YCo4Zn8 [I4/mmm] was studied in DFT (r2SCAN), where its magnetization M equals 0.44 μB/atom.
C5H14N2O7Se2V [P21] was studied in r2SCAN+rVV10, where its magnetization M equals 0.03 μB/atom.